Simulation summary

formula & space group & system & method & remark & result \\
\hline
gas-phase ligand exchange SiH2Cl2 + SiH2Cl2 → SiHCl3 + SiH3Cl & - & - & ωB97M-V//ωB97X-D3(BJ) & not checked against measurements & activation enthalpy at 298 K (from separated reactants, singlet path) 170.3 kJ/mol \\
Si-I & - & interstitial C adjacent to a substitutional In dopant, charge 0, spin 1/2, about Cs symmetry, nucleus: In with 5 Si at 2.54 to 3.02 Å, part of the defect, 3.92 Å from the atom with the most spin & HSE06 & sensitive to the k-mesh; rough, as it's sensitive to the k-mesh; the isotropic part lacks core polarization & principal ¹¹⁵In hyperfine value (smallest in size) -1.63 MHz; principal ¹¹⁵In hyperfine value (middle in size) -3.38 MHz; principal ¹¹⁵In hyperfine value (largest in size) -4.10 MHz \\
the gas-phase dissociation ScCl2(SH) → ScCl2 + SH & - & - & B2GP-PLYP-D3(BJ)//ωB97X-D3(BJ) & not checked against measurements & bond dissociation energy at 0 K 4.10 eV \\
Si3N4 on the polar faces of Al0.25Ga0.75N & - & N atom (bonded to 1 H at 1.01 Å and 2 Si at 1.68 to 1.72 Å; 3.6 Å from the defect's centre; 3.2 Å into the amorphous Si3N4 from the interface at the metal face (0001) of Al0.25Ga0.75N) at an N vacancy (charge +1; 3.4 Å into the amorphous Si3N4 from the interface at the metal face (0001) of Al0.25Ga0.75N) in a stack & HSE06 & one small model of the interface & intrinsic-atomic-orbital (IAO) charge of N (ground state) -1.04 e \\
bare Ru(0001) slab & - & reaction [C4H9S]* + HfCp2Cl2 → Cl* + [C4H9S]Hf(C5H5)2Cl (HfCp2Cl2 = dichlorobis(cyclopentadienyl)hafnium) at a full inhibitor layer of butanethiol (bound by BuSH → C4H9S* + ½ H2; 5.7 per nm²), less one molecule per cell,, 1.57 nm² slab cell, gas phase at 10 Pa & transition-state theory on r2SCAN+rVV10 & not checked against measurements; a higher saddle may lie on the way; from a constrained structure, not a true saddle; with estimated vibrations & log10 of the net rate per site in s⁻¹, ignoring competing reactions (150 °C) -32.7; log10 of the net rate per site in s⁻¹, ignoring competing reactions (250 °C) -26.9; log10 of the net rate per site in s⁻¹, ignoring competing reactions (350 °C) -22.9 \\
zinc-blende GaP & F$\bar{4}$3m & Cl-for-P substitution & r2SCAN with HSE06 band edges & - & highest stable charge 2 e \\
reaction [Zn(H$_{2}$O)$_{6}$]²⁺ + C$_{6}$H$_{4}$NO$_{2}$⁻ ⇌ [Zn(C$_{6}$H$_{4}$NO$_{2}$)(H$_{2}$O)$_{4}$]⁺ + 2 H$_{2}$O in aqueous solution & - & ligand, in any protonation state: picolinate & DLPNO-CCSD(T)/CBS//B3LYP-D4 plus ωB97M-V/SMD solvation with no outer waters & the same calculation in ωB97M-V/SMD missed its lab check; the method's mean absolute error on like measurements is 9.5 log units & log10 of the binding constant at 25 °C 12.7 \\
initially clean InP(110) with 0.7 adsorbed HF molecules per nm² & - & removal of one surface atom as InF(g), simulation cell with a 1.47 nm² cross-section parallel to the surface & rev-vdW-DF2//r2SCAN+rVV10 & not checked against measurements; an upper bound & removal energy (at the easiest site found, with any ligands taken from the surface) 2.04 eV \\